1. the product complex of the gas-phase protolysis Ir(EtCp)(CO)2 + HCl → IrCl(CO)2 + EtCpH, singlet; EtCpH: 1-ethylcyclopentadiene: PBE0-D3(BJ)//ωB97X-D3(BJ) (remark: not checked against measurements) relative enthalpy at 298 K (vs. separated reactants) -32.0 kJ mol⁻¹
2. cubic Y2O3 (Ia-3), N on O's site next to a vacancy of Y, charge +1, spin 1/2, on the Y site with 6 O at a mean 2.28 Å, about C1 symmetry, nucleus: Y with 6 O at 2.21 to 2.43 Å and 1 N at 2.87 Å, 2.87 Å from the atom with the most spin: hybrid DFT (HSE06) (remark: the isotropic part lacks core polarization) ⁸⁹Y Fermi contact coupling a<sub>iso</sub> 3.99 MHz, ⁸⁹Y uniaxial hyperfine constant (A∥ − a<sub>iso</sub>)/2 -0.43 MHz
3. bare InAs film surface, (110) orientation, reaction MeOH → OMe* + H* (dissociative adsorption), 1.57 nm² cell: transition-state theory on HSE06-D3(BJ)//r²SCAN+rVV10 (remark: r2SCAN+rVV10 missed its lab check on barriers) base-10 logarithm of the rate constant (s⁻¹) at 400 °C, with the adsorbed state as the initial state 1.1
4. BN (F-43m), interstitial Fe, charge +1, 1 unpaired electron, no free-carrier scattering: HSE06 (partly with r²SCAN force constants) + T-matrix and Boltzmann transport (remark: the same calculation in r2SCAN missed its lab check on dopants that give free carriers; the defect's scattering is probably a little low; leaves out scattering by the defect's spin or reorientation; from a small supercell, whose images affect the defect strongly; rough, as a distortion around the defect is nearly unstable) critical defect density n<sub>c</sub> for a 10% loss of lattice thermal conductivity (LTC) at 300 K 1.3e+18 per cm³, critical defect density n<sub>c</sub> for a 50% loss of lattice thermal conductivity (LTC) at 300 K 1.9e+19 per cm³
5. CH<sub>3</sub>CH<sub>2</sub>I* dissociation to C<sub>2</sub>H<sub>5</sub>* + I* on I/Mo(110) with an initial coverage of 5.3 I atoms/nm², 1.12 nm² cell: rev-vdW-DF2 stretched C-I bond length in the TS geometry (bond breaking) 2.76 Å, ν‡ (magnitude of the imaginary frequency, fixed slab) 125 cm^-1, total net Bader charge of the adsorbed species in the TS geometry -0.31 e, ZPE correction to the forward barrier -0.09 eV
6. second transition state in the aqueous acid hydrolysis of the In-As bond of In(OH)<sub>2</sub>(H<sub>2</sub>O)-AsH<sub>2</sub> (a cluster model of InAs) by H<sub>3</sub>O⁺, 2 further explicit waters, etchant at 1 mol/L, hydrolysis; at this point: In-As breaks: ωB97M-V/SMD//B3LYP-D4 In(central)–As(leaving) Wiberg index 0.14, IAO charge on the central In atom 1.59 e, q<sub>IAO</sub>(leaving As) 0.16 e
7. TaN (P-6m2), Os migration by the vacancy mechanism, on Ta's site, paired with a vacancy of Ta, rich limits set by the pure elements or spontaneous vacancies, ignoring other compounds: PBEsol on r²SCAN geometries (remark: the same calculation in r2SCAN missed its lab check; diffusion in real samples may be far faster) diffusion activation energy at the equilibrium vacancy concentration under Ta-rich conditions 6.34 eV, diffusion activation energy at the equilibrium vacancy concentration under N-rich conditions 3.68 eV
8. O_i in a-In-Ga-Zn-O (In:Ga:Zn = 1:3:6), at a site where it rests at charge 0 as a peroxide ion, with O bonded to Zn at 1.92 Å, Zn at 1.95 Å, Zn at 2.24 Å, and O bonded to Zn at 1.98 Å, Zn at 2.10 Å, Fermi level at the conduction band minimum, against ½O2: DD-PBE0 (remark: a learned potential made the glass; not checked against measurements, and a related check on crystals missed; a single hole may be bound too weakly; one site in one model; includes a lasting rearrangement of the glass) E<sub>f</sub> (q = -1) -0.75 eV
9. amorphous In-Ga oxide (In:Ga = 1:5), O atom (bonded to 3 Ga; 3.36 Å from the defect) at interstitial H (charge +1; as a hydroxyl; nearest metals Ga at 2.3 Å, Ga at 2.6 Å, Ga at 2.8 Å, Ga at 2.8 Å and Ga at 2.8 Å): LAK on r²SCAN geometries (remark: such values missed their lab check; a learned potential made the glass; the sign means little, as η is near 1) ¹⁷O C_Q 3.41 MHz
10. In-Ga-O in the amorphous phase (In:Ga at. ratio 1:1), O atom (of a hydroxyl; neighbours In at 2.22 Å (which has 5 O), In at 2.23 Å (5 O), In at 2.23 Å (6 O); H at 1.019 Å; 1.02 Å from the defect) at interstitial H (charge +1; as a hydroxyl; nearest metals Ga at 2.4 Å, In at 2.6 Å, In at 2.6 Å, In at 2.7 Å and In at 2.9 Å): LAK with a full core hole on r²SCAN geometries (remark: such values missed their lab check; a learned potential made the glass) O K-edge absorption onset shift relative to the same atom without the defect 2.00 eV, E<sub>centroid</sub>(with defect) − E<sub>centroid</sub>(without defect) for the same atom's O K-edge absorption 1.26 eV
11. clean bixbyite In<sub>2</sub>O<sub>3</sub>(111) surface, surface In atom (bonded to 5 O, and to Cl of the adsorbate; 0.8 Å below the adsorbate-free surface's top heavy atom; one of 2 alike) beside reacted SiCl4 (split into Cl3Si (on O) and Cl (on In)), coverage 0.56 per nm²: PBEsol ΔSCF on r²SCAN+rVV10 geometries (remark: its lab check passed, but had no case like this; its calibration, in a metal, may not carry over; other products may be lower) BE(In 3d5/2) relative to E<sub>vac</sub> of the surface prior to adsorption (single-line experimental calibration) 449.28 eV
12. surface reaction Rh(cyclo[CCHCHCHCH])(C<sub>2</sub>H<sub>4</sub>)<sub>2</sub>_ads → Rh(C<sub>2</sub>H<sub>4</sub>)<sub>2</sub>_ads + cyclo[CCHCHCHCH]_ads on Rh(100): optB88-vdW//rev-vdW-DF2 (remark: this method puts whole depositions too far uphill; an adsorbate's ring lies on the surface, and has nearly left its metal) ΔE of reaction with adsorbates at infinite separation 0.18 eV
13. SiH<sub>2</sub>Cl<sub>2</sub>(ads) → SiH<sub>2</sub>Cl(ads) + Cl(ads) on WSi<sub>2</sub>(112) (tetragonal, Si termination, W precoverage 18.5 nm⁻²), 1.24 nm² cell: optB88-vdW//rev-vdW-DF2 (remark: the same calculation in rev-vdW-DF2 missed its lab check on clean surfaces' barriers; the layer is metastable; only an estimate, as no saddle converged; it binds differently on the clean surface; further bonds break past the saddle) change in transition-state energy from the clean surface, with both energies relative to the gas -3.71 eV
14. Ga<sub>2</sub>O<sub>3</sub> (amorphous), Ga atom (neighbours O at 1.87, 1.92, 1.94 and 2.09 Å; H at 1.78 Å; nearest metal Ga at 2.91 Å; 1.78 Å from the defect) at an O vacancy holding one H (charge +1; as H on metal; the missing O was bonded to 3 Ga; nearest metals Ga at 1.8 Å, Ga at 2.2 Å, Ga at 2.3 Å, Ga at 3.1 Å and Ga at 3.6 Å): HSE06 on r²SCAN geometries (remark: such values missed their lab check; a learned potential made the glass) ⁷¹Ga NMR quadrupolar coupling parameter C_Q -16.1 MHz, asymmetry parameter η of the electric field gradient tensor 0.40
15. gas-phase abstraction Ru(CH2CHCHCH2)(PhEt) + NH<sub>2</sub> → Ru(cyclo[C(CH<sub>2</sub>CH<sub>2</sub>)CHCHCHCHCH])(CH<sub>2</sub>CHCHCH<sub>2</sub>) + NH<sub>3</sub>, PhEt: ethylbenzene: ωB97X-D3(BJ) Δ‡S at 298 K and 1 bar (doublet PES, referenced to separated reactants) -158.0 J/(mol K), ΔZPE‡ (doublet, relative to separated reactants) -0.5 kJ mol⁻¹
16. the aqueous cleavage of the B-O bond of BF2-OSi(OH)3 (a cluster model of borosilicate glass) by OH⁻ with N(CH3)4⁺, 3 further explicit waters, etchant at 1 mol/L, its parts already together, associative path: LC-ωPBE-D3(BJ)/SMD//B3LYP-D4 (remark: this method missed its lab check; no saddle was found, so a constrained structure stands in for it; in ωB97M-V/SMD it lies below a neighboring minimum, so is no barrier from that side) G(TS1) − ΣG(isolated reactants) at 25 °C (B–O bond formation and 2 H transfers) -24.1 kJ mol⁻¹
17. thermal ALD of CuAl2 on Al/Cu-terminated θ-CuAl2(101) from [Cu(Me-amd)]2, then Al(N(CH3)2)3, then H2, doses: 10 Pa for 2 s then 100 Pa for 10 s then 100 Pa for 10 s, with 5 s purges, Me-amd: N,N'-dimethylacetamidinate: a mean-field microkinetic model on RPBE//rev-vdW-DF2 (worse than guessing on published processes) (remark: this model missed its lab check; growth from the precursor alone may be false; the precursor already loosens a ligand as it lands; the model has no sink for the precursor's carbon, so any that stays limits growth; saturation is unsure, as dense layers rebuild the surface; no growth of CuAl2, with solid C favoured; that may be false, as this functional puts deposition too far uphill) net Al GPC at 100 °C 0.00 atoms/nm², net Cu GPC at 100 °C 0.00 atoms/nm²
18. rutile (titanium dioxide), nickel atom occupying a titanium lattice site, charge +1, spin 1/2, about C1 symmetry, nucleus: Ti with 6 O at 1.80 to 2.19 Å, 2.19 Å from the atom with the most spin: DD-PBE0 on HSE06 geometries (remark: this charge is never the stable one; the ground state is unsure) net unpaired spin inside the atomic Voronoi polyhedron -0.015 electrons
19. gas-phase protolysis Ni(CH2CHCH2)Cp + CH3SH → Ni(CH2CHCH2)(CH3S) + CpH: transition-state theory with Eckart tunneling on PW6B95-D3(BJ)//ωB97X-D3(BJ) (remark: the same calculation in ωB97M-V missed its lab check on rates; part of the path wasn't followed, so the barrier may be higher) log₁₀ of the rate coefficient in cm³ molecule⁻¹ s⁻¹ at 100 °C in the high-pressure limit -23.5, log₁₀ of the rate coefficient in cm³ molecule⁻¹ s⁻¹ at 200 °C in the high-pressure limit -21.6, log₁₀ of the rate coefficient in cm³ molecule⁻¹ s⁻¹ at 300 °C in the high-pressure limit -20.4, log₁₀ of the rate coefficient in cm³ molecule⁻¹ s⁻¹ at 400 °C in the high-pressure limit -19.4
20. amorphous Si<sub>3</sub>N<sub>4</sub> functionalized with NH<sub>2</sub> (4.3/nm²) and NH (4.3/nm²), etch step (*N)2Si(OH)2 + H2O(g) + H2O(g) → (*N)Si(OH)3 + *NH + H2O(g) (H2O breaking the Si-N back bond, with a second H2O as the proton's relay; once the site has reacted with 1 H2O), at the Si that starts bonded to O at 1.63, O at 1.66, N at 1.75 and N at 1.79 Å, whose 1.75 Å bond breaks, 1.16 nm² cell: RPBE//r²SCAN+rVV10 (remark: r2SCAN+rVV10 missed its lab check on barriers; its edge-sharing tetrahedra may be unusually reactive; one patch of a glass that a learned potential made; one site of one small amorphous model; the surface is metastable, as it has a lower form) intrinsic activation barrier (referenced to the adsorbed reactants) 2.14 eV, TS energy relative to isolated reactants 1.74 eV, reverse activation energy relative to the adsorbed products 0.67 eV
21. zirconium silicate (ZrSiO<sub>4</sub>) (I4<sub>1</sub>/amd), oxygen vacancy, charge +1, spin 1/2, about Cs symmetry, nucleus: Zr with 8 O at 2.11 to 2.29 Å, 3.66 Å from the atom with the most spin: DD-PBE0 on HSE06 geometries (remark: this charge is never the stable one; the isotropic part is numerically unsure by about 3 MHz; the isotropic part lacks core polarization) ⁹¹Zr isotropic hyperfine coupling constant -14.9 MHz
22. gas-phase ion-pair formation e⁻ + SeCl(OSiMe3) → SeCl⁻ + OSiMe3⁺ (rearranged) + e⁻: PBE0-D3(BJ)//ωB97X-D3(BJ) (remark: not checked against measurements) E<sub>th</sub> (thermochemical, 0 K) 6.46 eV
23. wurtzite AlN (P63mc), Ge on Al's site next to Si on Al's site, charge -1, spin 1/2, about Cs symmetry, nucleus: N with 4 Al at 1.87 to 1.91 Å, 3.39 Å from the atom with the most spin, mean of 2 alike: r²SCAN on HSE06 geometries (remark: this charge is never the stable one) e²Qq/h (¹⁴N) -0.15 MHz, net unpaired spin inside the atomic Voronoi polyhedron 0.034 electrons
24. NH<sub>3</sub> on Ir(211) precovered with C5HF6O2 (hfac) at 1.6 per nm², 1.82 nm² cell, hfac: hexafluoroacetylacetonate: optB88-vdW//rev-vdW-DF2 (remark: the same calculation in rev-vdW-DF2 missed its lab check on clean surfaces) adsorption energy E<sub>ads</sub> (negative = bound) -1.82 eV